1. an extra Ru atom in organosilicate glass (SiCOH) with one methyl group to three Si, mean over cells' lowest sites: r2SCAN+rVV10 on r2SCAN geometries (remark: not checked against measurements; the glass is a bond-switching model) transition level above valence band (+2/+1) 1.17 eV, transition level above valence band (+1/0) 2.55 eV, transition level above valence band (0/-1) 4.93 eV
2. Gd,Nb-codoped polar orthorhombic ZrO₂ (Pca2₁) with 12.5% Gd and 12.5% Nb on the cation sites, stress-free, one quasi-random Zr24Gd4Nb4O64 cell: LDA (remark: not checked against measurements; 4f levels left out) calculated band gap (counting any defect levels) 3.08 eV
3. isolated Mo⁰–Pd⁰ atom pair, lowest electronic state found, relative to the separate atoms: scalar-relativistic Hartree-Fock (remark: not checked against measurements) interaction energy (1.3 Å apart) 49.21 eV, interaction energy (1.4 Å apart) 31.98 eV, interaction energy (1.5 Å apart) 21.43 eV, interaction energy (1.6 Å apart) 14.80 eV, interaction energy (1.8 Å apart) 6.659 eV, interaction energy (2 Å apart) 3.189 eV
4. pre-reactive complex for the oxidative addition reaction PtCl₂(CO) + NH₃ → PtH(NH₂)Cl₂(CO) in the gas phase, singlet: PW6B95-D3(BJ)//ωB97X-D3(BJ) (remark: not checked against measurements) enthalpy at 298 K relative to the separated reactants -193.7 kJ/mol
5. gas-phase dissociative ionization e⁻ + YMe3 → YMe2 + CH3⁺ + 2 e⁻: CCSD(T)//ωB97X-D3(BJ) (remark: not checked against measurements) thermochemical threshold energy at 0 K 12.63 eV
6. a-InGaZnO (In:Ga:Zn = 4:2:3), H atom (neighbours Ga at 1.64 Å (which has 3 O), Ga at 1.98 Å (4 O); nearest O at 2.37 and 2.60 Å) at an O vacancy holding one H (charge +1; as H on metal; the missing O was bonded to 2 In and 2 Ga; nearest metals Ga at 1.8 Å, Ga at 2.1 Å, In at 2.5 Å, In at 2.5 Å and Zn at 3.2 Å): r2SCAN (remark: such values missed their lab check, which had only other elements; a learned potential made the glass) quadrupole coupling C_Q of ²H 0.061 MHz, field-gradient asymmetry η 0.17
7. OH-terminated amorphous Al₂O₃ (7.2 OH nm⁻²), reaction O-H* + Si3H8 → O-SiH2(SiH3)* + SiH4, 1.11 nm² cell: r2SCAN+rVV10 (remark: not checked against measurements; one patch of a glass that a learned potential made; other bonds change too; the slab has a lower form) reaction energy (from the separated reactants to the adsorbed products) -1.67 eV, reaction energy (from the separated reactants to the separated products) -1.34 eV, desorption energy of the gaseous product 0.33 eV
8. OH-terminated amorphous HfO₂ (6.7 OH nm⁻²), reaction [C4H9S]* + Hf(MeCp)2Me(OMe) → Me* + [C4H9S]Hf(MeCp)2(OMe) (Hf(MeCp)2Me(OMe) = methoxo(methyl)bis(methylcyclopentadienyl)hafnium) at a full inhibitor layer of butanethiol (bound by BuSH + OH* → C4H9S* + H2O; 3.3 per nm²), 1.19 nm² cell, gas at 10 Pa: transition-state theory on optB88-vdW//r2SCAN+rVV10 (remark: not checked against measurements; one patch of a glass that a learned potential made; with estimated vibrations) Arrhenius activation energy of the reaction from the adsorbed state (250 °C) 1.72 eV, log10 of the rate constant of the reaction from the adsorbed state in s⁻¹ (250 °C) -6.0, log10 of the reverse rate constant in s⁻¹ (250 °C) 8.9, log10 of the reaction probability per collision (250 °C) -13.2
9. dissociation of adsorbed BH₂Cl into adsorbed BH₂ and Cl on Mo(321): RPBE//rev-vdW-DF2 (remark: not checked against measurements) reaction energy (each species adsorbed separately) -1.49 eV
10. Nb/N co-substituted polar orthorhombic ZrO₂, Nb at 6.25% of the cation sublattice and N at 3.12% of the anion sublattice, stress-free, one quasi-random Zr30Nb2O62N2 cell, single domain, axis 1 the long one and 3 along the polarization as counted from fluorite: r2SCAN+rVV10 (remark: not checked against measurements) piezoelectric constant d33 -2.2 pm/V, piezoelectric constant d31 -3.8 pm/V, piezoelectric constant d32 -3.5 pm/V, piezoelectric constant d15 -4.0 pm/V, piezoelectric constant d24 9.5 pm/V, piezoelectric constant d33,f of a clamped film (along c) -4.44 pm/V
11. CCHCCHCO/Ru(0001) adsorption system: r2SCAN+rVV10//rev-vdW-DF2 (remark: the same calculation in rev-vdW-DF2 missed its lab check) formation energy (against CH4(g), H2O(g) and H2(g)) 5.39 eV
12. an adlayer of atomic O on Co/Si-terminated CoSi2(110), 1.21 nm² cell: rev-vdW-DF2 (remark: not checked against measurements; the surface itself rearranges) mean formation energy per adsorbate (9.9 per nm², against O2(g)) -3.64 eV
13. inner-sphere complex formation in water ([In(H₂O)₆]³⁺ + Br⁻ ⇌ [InBr(H₂O)₅]²⁺ + H₂O): DLPNO-CCSD(T)/CBS//B3LYP-D4 plus ωB97M-V/SMD solvation with no outer waters (remark: the same calculation in ωB97M-V/SMD missed its lab check; the method's mean absolute error on like measurements is 9.5 log units) log10 of the binding constant at 25 °C 13.2
14. P42/nmc-phase HfO₂ with 12.5% Si on the cation sublattice, dopants filling neighbouring cation planes one by one, the planes normal to the c axis of the polar phase, stress-free, Hf28Si4O64 cell: r2SCAN (remark: the same calculation in r2SCAN+rVV10 missed its lab check; the tetragonal cell is distorted, and is tetragonal only on average) energy relative to the antipolar Pbca phase -137.5 meV per formula unit
15. gas-phase abstraction pathway from InF₃ + H to InF₂ + HF: ωB97X-D3(BJ) reaction entropy at 298 K and 1 bar 41.2 J/(mol K), zero-point contribution to the reaction enthalpy 18.4 kJ/mol
16. Al(acac)(CH3)2 adsorbed on Al/Sc-terminated Al3Sc(111), acac: acetylacetonate: r2SCAN+rVV10//rev-vdW-DF2 (remark: the same calculation in rev-vdW-DF2 missed its lab check) adsorption energy (negative if bound) -1.59 eV, formation energy (against Al(s), CH4(g), H2O(g) and H2(g)) 3.78 eV
17. TiSi₂ (Fddd), Re-for-Ti substitution (Re_Ti), with a the shortest axis and c the longest: PBEsol (remark: not checked against measurements) formation energy relative to that of Re's most stable site (extreme Ti-rich limit, where a native defect costs no energy) 0.00 eV, formation energy relative to that of Re's most stable site (extreme Si-rich limit, where a native defect costs no energy) 0.00 eV, formation energy relative to that of Re's most stable site (chemical potentials midway between their two extremes) 0.00 eV
18. reaction in water with reactants Si(CH₃)₃(OSiH₃) and H₃PO₄ and products Si(CH₃)₃(OP(O)(OH)₂) and SiH₃(OH), undissociated molecules at 1 mol/L in pure water, no explicit solvent: PBE0-D3(BJ)/SMD//B3LYP-D4 (remark: checked against only a few measurements) Gibbs energy of reaction at 25 °C -2.0 kJ/mol
19. elementary step AlH₃Cl(ads) + Cu(ads) → AlH₂Cl(ads) + CuH(ads) on θ-CuAl₂(001) with Al termination: harmonic transition-state theory on r2SCAN+rVV10//rev-vdW-DF2 (remark: the same calculation in rev-vdW-DF2 missed its lab check on barriers; the surface itself rearranges; the saddle has no imaginary mode on a rigid slab) log10 of the forward rate constant in s⁻¹ (200 °C, per site at unit coverages) 8.9, log10 of the forward rate constant in s⁻¹ (300 °C, per site at unit coverages) 9.6, log10 of the forward rate constant in s⁻¹ (400 °C, per site at unit coverages) 10.1
20. amorphous In2O3, O atom (neighbours In at 2.08 Å (which has 6 O), In at 2.15 Å (5 O), In at 2.16 Å (5 O), In at 2.26 Å (6 O)), defect-free, quenched sample 1, 1 eV broadening, energy scale calibrated to ZnO's measured peak: r2SCAN with a full core hole (remark: such values missed their lab check; a learned potential made the glass) onset of the O K-edge absorption (where the cross-section reaches 0.25 Mb) 531.80 eV, centroid of the O K-edge absorption (over 528 to 548 eV) 538.38 eV, peak energy of the O K-edge absorption (1st of 2 peaks) 533.6 eV, peak energy of the O K-edge absorption (2nd of 2 peaks) 538.2 eV
21. activated complex of the bimolecular gas-phase abstraction in which NbI₅ and CH₃ react to form NbI₄ and CH₃I, doublet path: ωB97X-D3(BJ) Nb-I distance (breaking bond) 2.62 Å, Nb-I Mayer bond order (breaking bond) 1.31, C-I distance (forming bond) 3.07 Å, C-I Mayer bond order (forming bond) 0.13
22. amorphous Ga-Zn mixed oxide with a molar Ga-to-Zn ratio of 1:1, Ga atom (with a share of the trapped electrons; neighbours O at 1.88, 1.90 and 1.94 Å; nearest metal Ga at 2.36 Å; 1.5 Å from the defect) at an O vacancy (charge 0; the missing O was bonded to 3 Ga; nearest metals Ga at 1.5 Å, Ga at 1.7 Å, Ga at 2.7 Å, Zn at 3.1 Å and Zn at 3.2 Å): LAK on r2SCAN geometries (remark: such values missed their lab check; a learned potential made the glass) quadrupole coupling C_Q of ⁷¹Ga -29.5 MHz, field-gradient asymmetry η 0.67
23. gaseous GeH3(NMe2), name: (dimethylamino)germane: binary-encounter-Bethe (BEB) theory on Hartree-Fock orbitals with an ωB97M-V threshold (remark: not checked against measurements) total electron-impact ionization cross section at 10 eV 0.297 Å², total electron-impact ionization cross section at 12 eV 0.646 Å², total electron-impact ionization cross section at 15 eV 1.79 Å², total electron-impact ionization cross section at 20 eV 4.49 Å², total electron-impact ionization cross section at 30 eV 8.55 Å², total electron-impact ionization cross section at 50 eV 11.7 Å²
24. W(CO)₆ adsorption on Si₀.₅Ge₀.₅(100), each dimer OH-terminated at Si and H-terminated at Ge, in an alternating (zigzag) arrangement along the row, coverage 0.82 per nm², intact: RPBE-D3//r2SCAN+rVV10 (remark: not checked against measurements; one random arrangement of the alloy) adsorption energy (negative if bound) -0.56 eV